Calculated properties

* monoclinic HfO2(010) between Mo(110) electrodes, model's only Mo atom bonded to eight Mo, one Hf and one O in the electrode in a stack: PBEsol on r2SCAN geometries (remark: atoms' shifts narrowly missed their lab check; one small model of the interface) Mo 3d XPS chemical shift in the initial-state picture, measured from the mean line position inside the electrode -0.01 eV